{"compound": "Na₂In₃Br₅", "space_group": "C2/m, monoclinic", "method": "rev-vdW-DF2", "directional harmonic mean hole mass ⟨1/m_h*⟩⁻¹ [m_0]": 1.080}